gas-phase reaction ZrCl3(acac) → ZrCl2(acac) + Cl, acac: acetylacetonato
functional: a collision-limit estimate on PBE0-D3(BJ)
remark: not checked against measurements
log10 of an upper bound on the high-pressure rate constant in s⁻¹ at 200 °C: -27.4
log10 of an upper bound on the high-pressure rate constant in s⁻¹ at 300 °C: -19.7
log10 of an upper bound on the high-pressure rate constant in s⁻¹ at 400 °C: -14.4

surface dissociation step CH3NH2* + * → CH2NH2* + H* on Co/Si-terminated CoSi2(110)
functional: rev-vdW-DF2
remark: not checked against measurements
ΔE of reaction with adsorbates at infinite separation: 0.09 eV

Si(111):Cl with a single Cl on every topmost Si atom, C atom (in CH3; bonded to 3 H, and to Si of the surface) of reacted AlMe3 (split into C2H6AlCl (with Cl from the slab, with no bond to the surface) and CH3 (on Si)), adsorption density 0.87 nm⁻²
functional: HSE06 ΔSCF on r2SCAN+rVV10 geometries
remark: not checked against measurements; other products may be lower
C 1s photoelectron binding-energy shift ΔEb, taking C bonded to 3 H and Al in gaseous (CH3)3Al as zero: -0.21 eV

La_Hf–V_O defect pair at a 90° head-to-tail domain wall on the (011) plane of ferroelectric HfO2 (Pca21), a twin that exchanges b and c, by the operation (a,c,b), charge +1, defect at (0, 0, 0) and (0.25, -0.25, -0.25) of the non-polar parent's cell, 3-fold O site, one defect per 74 Å² of wall, wall moving with oxygen staying in its cation tetrahedron
functional: PBEsol on r2SCAN+rVV10 geometries
remark: not checked against measurements; the periodic cell distorts the wall's potential step; the wall slides freely from some places; only estimated from the clean wall's barrier; uncorrected for its images' field, which can attract the wall
overall energy barrier for the domain wall to pass the defect, easier direction: 0.716 eV
overall energy barrier for the domain wall to pass the defect, harder direction: 0.716 eV

neutral Sc atom interacting with a neutral Se atom in vacuum, unrestricted formalism, lowest electronic state obtained
functional: scalar-relativistic LDA
remark: unlike r2SCAN's
difference between the numbers of majority- and minority-spin electrons at 1.2 Å: 1
difference between the numbers of majority- and minority-spin electrons at 1.3 Å: 1
difference between the numbers of majority- and minority-spin electrons at 1.4 Å: 1

gas-phase reaction SiCl(CH3)3 + Si(OH)(CH3)(OSiH3)2 → Si(CH3)(OSiH3)2(OSi(CH3)3) + HCl, second reactant: a molecular model of a silanol beside a methyl; surface modeled: a low-k organosilicate
functional: PW6B95-D3(BJ)//ωB97X-D3(BJ)
remark: not checked against measurements
298 K activation enthalpy for the singlet channel measured from the separated-reactant asymptote: 91.6 kJ mol⁻¹

Mn adatom on pristine freestanding monolayer h-BN
functional: RPBE on r2SCAN+rVV10 geometries
remark: the same calculation in r2SCAN+rVV10 missed its lab check
maximum binding energy over all sites, relative to the free atom (positive = bound): -0.07 eV
energy at the penetration transition state, referenced to the free atom: 5.99 eV

the reaction 7/2 [AlH(CH3)2]2(g) + 1/3 [CuI]3(g) → CuAl2(s) + 4 Al(CH3)3(g) + Al(CH3)2I(g) + 7/2 H2(g)
functional: RPBE//rev-vdW-DF2
remark: this method missed its lab check, putting depositions too far uphill
reaction energy from total electronic energies: 0.71 eV
Gibbs reaction energy at 200 °C, all gases at 1 bar each: -2.66 eV
Gibbs reaction energy at 300 °C, all gases at 1 bar each: -3.31 eV
Gibbs reaction energy at 400 °C, all gases at 1 bar each: -3.96 eV

first transition state (TS1) in the aqueous reaction of F⁻ with Zr(OH)2F-OZr(OH)3 (ZrO2 model cluster, Zr-O scission), 3 further explicit waters, etchant at 1 mol/L, a path on which the metal first binds the new group; at this point: Zr-F forms and H transfer
functional: B3LYP-D4/C-PCM
distance between the central Zr and the leaving O: 2.070 angstrom
magnitude of the imaginary wavenumber: 120 cm⁻¹
length of the partially formed Zr-F bond: 3.026 angstrom
bond angle between the attacking and departing groups: 51 degrees

methylated amorphous SiO2 (a model of SiOCH), with 2.8 Si-CH3 and 1.4 OH per nm², reaction iPrOH → OiPr* + H* (by O-H scission, opening one of the surface's Si-O bonds; iPrOH = isopropanol), 1.45 nm² cell
functional: r2SCAN+rVV10
remark: one patch of a glass that a learned potential made; the slab may have a lower form
atoms-in-molecules (AIM) charge of the reacting Si atom at the transition state: 3.35 e
atoms-in-molecules (AIM) charge of the reacting H atom at the transition state: 0.65 e

AlH(N(CH3)2) adsorbed on Al/Sc-terminated Al3Sc(111)
functional: optB88-vdW//rev-vdW-DF2
remark: the same calculation in rev-vdW-DF2 missed its lab check
energy of formation from Al(s), CH4(g), NH3(g) and H2(g): 0.41 eV

substrate-free Hf0.5Zr0.5O2 film 6 cation layers thick, cut parallel to the (001) plane of the monoclinic P21/c crystal, alternating Hf/Zr layers, 1 substitution(s) of 2 F for one O per 27 Å² cell on each side
functional: r2SCAN+rVV10
remark: not checked against measurements
surface stress σs parallel to the 5.11 Å side of the cell (+ tensile, − compressive): 1.21 N/m
transverse surface stress (90° to the 5.11 Å cell axis, tensile > 0): 0.48 N/m
shear surface stress along the 5.11 Å cell edge (absolute value): 1.17 N/m

bare W(110), reaction HfCp(NMe2)3 → Hf(C5H5)(NMe2)2* + NMe2* (HfCp(NMe2)3 = (cyclopentadienyl)tris(dimethylamido)hafnium) at a full inhibitor layer of butanal (bound by butanal → C4H7O* + ½ H2; 4.0 per nm²), 1.48 nm² cell
functional: optB88-vdW//r2SCAN+rVV10
remark: not checked against measurements; from a constrained structure, not a true saddle; the inhibitors move aside, over an unknown barrier
ΔE‡ relative to the separated reactants: 2.91 eV
barrier height measured from the adsorbed state: 3.75 eV
ΔETS, inhibited minus uninhibited surface, each at its best site: 5.14 eV

a-InGaZnO4 (low density, 5.24 g/cc), Ga atom (bonded to 4 O; 3.16 Å from the defect) at an O vacancy holding one H (charge -1; as H on metal; the missing O was bonded to 2 Ga and 1 Zn; nearest metals Ga at 2.0 Å, Ga at 2.2 Å, In at 2.6 Å, Zn at 2.6 Å and Ga at 3.3 Å)
functional: DFT-r2SCAN
remark: not checked against measurements; a learned potential made the glass; it may ionize in a larger cell; metals trap two of the electrons, and in HSE06 such forms are almost never as stable as charge +1; without the cell's charged background, about 0.2 eV higher per unit of positive charge; with the core hole its sign may differ
initial-state Ga 1s core-level shift (CLS) from the mean Ga binding energy in the defect-free film: 0.06 eV
initial-state ΔBE(Ga 1s) vs. the same atom without the defect: -0.03 eV

gas-phase reaction SiMe3(tBu) → SiHMe3 + Me2C=CH2
functional: ωB97M-V//PBE0-D3(BJ)
remark: not checked against measurements
enthalpy of reaction at 298 K: 105.6 kJ mol⁻¹
G(products) − G(reactants) at 298 K and 1 bar: 53 kJ mol⁻¹
G(products) − G(reactants) at 500 K and 1 bar: 16 kJ mol⁻¹
G(products) − G(reactants) at 700 K and 1 bar: -20 kJ mol⁻¹

SiH3SiHSiH3 adsorbed on Si-terminated tetragonal MoSi2(112) precovered with 16.9 Si per nm², 1.24 nm² cell
functional: optB88-vdW//rev-vdW-DF2
remark: the same calculation in rev-vdW-DF2 missed its lab check on clean surfaces; the surface itself rearranges; the layer rearranges into a lower form than its reference; the layer has a lower arrangement that the search missed
formation energy relative to SiH4(g) and H2(g): -1.17 eV
change in adsorbate binding energy from the clean surface (positive = weakened, negative = strengthened): -0.06 eV

the gas-phase dissociative electron attachment e⁻ + CH2BrI → CH2Br + I⁻
functional: ωB97M-V//ωB97X-D3(BJ)
remark: not checked against measurements
0 K thermochemical threshold energy: -0.85 eV

La-doped anatase TiO2 with 2 La substituting for Ti and 1 oxygen vacancy per 12 formula units, stress-free P1 structure, lowest-energy arrangement identified
functional: r2SCAN+rVV10
remark: not checked against measurements; the anatase cell is partly reconstructed
smallest of the lattice parameters a, b and c: 3.539 angstrom
intermediate unit-cell length: 3.665 angstrom
longest lattice parameter: 11.260 angstrom
volume per formula unit: 36.17 Å³
greatest distance of any atom from its ideal site: 1.41 angstrom

surface dissociation step TiHCl* + * → TiCl* + H* on N/Ti-terminated TiN(100)
functional: rev-vdW-DF2
remark: the saddle has no imaginary mode on a rigid slab
Ti-H bond length in the transition state (breaking bond): 4.16 angstrom
net QTAIM charge on the adsorbate in the transition state: -0.21 e
change in forward activation energy on including zero-point energy: -0.04 eV

bare anatase TiO2(101), ordered monolayer of the phosphonic acid C12H27O3P (R-PO(OH)2 → RPO3H* + H*, R = dodecyl, H* on a surface anion), 2.58 molecules per nm², 1 per cell
functional: optB88-vdW on rev-vdW-DF2 geometries
remark: not checked against measurements
grafting energy per molecule from the vapour onto the ungrafted surface (favourable when negative): -3.69 eV

removal of one oxygen atom from an isolated RuO2Br2 molecule to leave RuOBr2
functional: r2SCAN-D4//ωB97X-D3(BJ)
remark: not checked against measurements; a ground state's spin is unsure
bond dissociation energy (BDE) at 0 K: 4.35 eV

reaction of Rh(CH2CHCH2)3 with HI to form Rh(CH2CHCH2)2I and CH3CHCH2 in the gas phase
functional: ωB97X-D3(BJ)
S(TS) − S(separated reactants) at 298 K and 1 bar on the singlet spin surface: -151.8 J/(mol K)
ZPVE term in the enthalpy barrier for the singlet channel with respect to infinitely separated reactants: 2.9 kJ mol⁻¹

gas-phase dissociation AlCl3(NCMe) → AlCl3 + MeCN, NCMe: acetonitrile
functional: PBE0-D3(BJ)//ωB97X-D3(BJ)
remark: not checked against measurements
bond dissociation energy (BDE) at 0 K: 1.26 eV

reaction Ru(C2H5)Cp(CO)2* + H* → Ru(C2H5)(CO)2* + CpH* on Ru(0001) precovered with 10.1 H per nm², lateral cell area: 1.59 nm²
functional: harmonic transition-state theory on RPBE//rev-vdW-DF2
remark: the layer rearranges into a higher form than its reference, and a lower one may exist; the search may have missed a lower arrangement of the layer; a lower path, on which other bonds change too, may exist; only an estimate, as no saddle converged; may be too fast, as any rise to the separated fragments isn't counted
common logarithm of the rate constant of the forward reaction in s⁻¹ per site, at 200 °C and unit coverages: -3.5
common logarithm of the rate constant of the forward reaction in s⁻¹ per site, at 300 °C and unit coverages: -0.5
common logarithm of the rate constant of the forward reaction in s⁻¹ per site, at 400 °C and unit coverages: 1.7

HfCo2Si2 in I4/mmm
functional: r2SCAN + Boltzmann transport
remark: this method missed its lab check
ρph along the a axis at 373 K: 23.6 μΩ-cm
c-axis phonon-limited resistivity at 373 K: 9.66 μΩ-cm
ρph,avg at 373 K (average over directions): 15.9 μΩ-cm

otherwise H-covered Si(110), reaction GeH3* + H* → GeH2* + H2(g) (elimination from an adsorbed fragment; the group's H leaves with the other site's H) at two bonded surface atoms (Ge-GeH3 and Ge-H), 1.25 nm² cell
functional: rev-vdW-DF2//r2SCAN+rVV10
remark: not checked against measurements; may be too high, as the path was followed without spin
activation barrier: 1.65 eV

Ru adatom on a free-standing 1H-MoS2 monolayer with two neighbouring V_S2 column vacancies, top and bottom S missing in each
functional: HSE06+rVV10 on r2SCAN+rVV10 geometries
remark: not checked against measurements; assumes that the spin changes freely; leaving the opening costs more
Eb for penetration through the sheet, from the landing site: 1.35 eV

gas-phase reaction e + Rh(NH3) → NH3⁺ + Rh + 2e
functional: B2GP-PLYP-D3(BJ)//ωB97X-D3(BJ)
remark: not checked against measurements; a ground state's spin is unsure; an atom's spin-orbit lowering may be too small
0 K thermochemical threshold energy: 10.93 eV

SiHI3* on Si-terminated NbSi2(10-12)
functional: rev-vdW-DF2
remark: this method missed its lab check on binding energies; an adsorbate has partly split; some starts fell apart, so it may be short-lived
Gibbs free energy change on adsorption (harmonic) at 200 °C and 10 Pa: -0.36 eV
Gibbs free energy change on adsorption (harmonic) at 300 °C and 10 Pa: -0.09 eV
Gibbs free energy change on adsorption (harmonic) at 400 °C and 10 Pa: 0.17 eV

Ir in Fm-3m, free-standing (110) slab, 3 nm thick,, 22-atomic-layer-thick film
functional: PBEsol + non-self-consistent spin-orbit coupling on rescaled r2SCAN geometries
DOS at EF: 1.01 states/(eV atom)

Al-terminated Al3Ti(110) surface with adsorbed Al(CH3CH(CH2)CH3)F
functional: optB88-vdW//rev-vdW-DF2
remark: the same calculation in rev-vdW-DF2 missed its lab check
energy of formation from Al(s), CH4(g), HF(g) and H2(g): -0.37 eV

4H-SiC, fluorine incorporated on the carbon sublattice adjacent to boron incorporated on the carbon sublattice, 4H polytype, charge +1, spin 1/2, on the quasi-cubic site of C and the quasi-cubic site of C, about C1 symmetry, nucleus: Si with 2 C at 1.83 to 1.84 Å and 1 B at 1.87 Å, 3.42 Å from the atom with the most spin
functional: PBEsol on HSE06 geometries
remark: this charge is never the stable one
Voronoi atomic spin population ρ: 0.133 electrons